Computed values

Task: estimate the r2SCAN + T-matrix result for a substitutional Ge atom (GeC) in cubic diamond (C) (uncharged) (remark: not checked against measurements).
Answer: ν_res, lowest resonant scattering frequency of phonons, sharp or broad, from phase shifts 8.9 THz

Q: What does PBEsol (partly with r2SCAN force constants) + T-matrix give for Bi on Al's site in α-Al2O3 (R-3c) (charge +2) (remark: not checked against measurements; the defect's scattering is probably a little low; a charged defect's resonance can depend on the cell's size)?
A: The ν_res, lowest resonant scattering frequency of phonons, sharp or broad, from phase shifts is 3.3 THz.

Q: What does r2SCAN + T-matrix give for Nb at the Si position (NbSi) in zinc-blende Ge0.5Si0.5 (ordered model, q = -1, spin moment 2 μ_B) (remark: not checked against measurements; leaves out scattering by the defect's spin or reorientation; the real, disordered material conducts heat much less well)?
A: The ν_res, lowest resonant scattering frequency of phonons, sharp or broad, from phase shifts is 2.1 THz.

Task: estimate the PBEsol (partly with r2SCAN force constants) + T-matrix result for Sb on Si's site in diamond cubic Si (Fd-3m) (charge +1) (remark: not checked against measurements).
Answer: ν_res, lowest resonant scattering frequency of phonons, sharp or broad, from phase shifts 2.5 THz

Task: estimate the HSE06 (partly with r2SCAN force constants) + T-matrix result for Zr at the Hf position (ZrHf) in monoclinic HfO2 (P2_1/c) (uncharged) (remark: not checked against measurements; the host's anharmonic force constants fit less well than usual).
Answer: ν_res, lowest resonant scattering frequency of phonons, sharp or broad, from phase shifts 6.4 THz

Task: estimate the r2SCAN + T-matrix result for Pd at the Si position (PdSi) in zinc-blende SiC (in the q = +2 charge state) (remark: not checked against measurements; the defect's scattering is probably a little low; a charged defect's resonance can depend on the cell's size).
Answer: ν_res, lowest resonant scattering frequency of phonons, sharp or broad, from phase shifts 4.4 THz

Task: estimate the HSE06 (partly with r2SCAN force constants) + T-matrix result for a Fe interstitial (Fe_i) in bixbyite In2O3 (Ia-3) (defect charge +2, spin magnetic moment 4 μ_B) (remark: not checked against measurements; the defect's scattering is probably a little low; a charged defect's resonance can depend on the cell's size; leaves out scattering by the defect's spin or reorientation; rough, as an atom is too loosely held to be harmonic; rough, as it relaxed to another structure than r2SCAN's; that move may be an artifact of one k-point).
Answer: ν_res, lowest resonant scattering frequency of phonons, sharp or broad, from phase shifts 1.2 THz